Calculated properties

monoclinic Co4FeCr3 (space group P21/m, #11) / GGA-PBEsol / formation energy 0.0 eV per atom
MgLaPt2Al2 (space group P-3m1) / GGA-PBEsol / formation energy -0.9 eV per atom
hexagonal PdLa (space group P63/mmc, #194) / r²SCAN / formation energy -0.8 eV per atom [measured: PdLa (Cmcm): formation enthalpy -0.79 eV/atom (298 K, high temperature calorimetry)]
trigonal Hf2NaN3 (space group P-3m1, #164) / DFT-LDA / formation energy -1.8 eV per atom